First-principles data

Compound	Space group	System	Functional	Result
wadeite-type TiK2Si3O9	-	-	HSE06	low-frequency dielectric constant 11
Al7ScMg5Si5N18	P1	-	r²SCAN	low-frequency dielectric constant 9
YRbO2	P63/mmc	-	HSE06	average volume per atom 17 Å³/atom
Ca3GeBr2	Immm	-	HSE06	theoretical direct band gap 0.77 eV
AuRbSe	Pmma	-	r2SCAN+rVV10 with independent particles and r2SCAN+rVV10's gap	high-frequency dielectric constant ε∞ in the independent-particle approximation 6.18; variation of the optical absorption onset with polarisation 1.09 eV
WCrSr2O6	Fm-3m	-	r²SCAN	density 7.02 g cm⁻³; cohesive energy 6.03 eV/atom; DOS at EF 0.16 per eV per atom
Zr4IrCu	I422	-	anisotropic Eliashberg theory in PBEsol	anisotropic Eliashberg Tc 6.0 K
LuNiSi3	Cmmm	element: Ni	PBEsol, harmonic	PBEsol rms displacement of Ni along one axis at 298 K 0.065 Å